Simulation summary

2H-WSe2 [P63/mmc], Nb on W's site next to O on Se's site, 2H polytype, at the measured lattice, charge -1, Cs symmetry by HSE06 => mean distance from O to 2 W neighbours (for the defect's O) 2.050 Å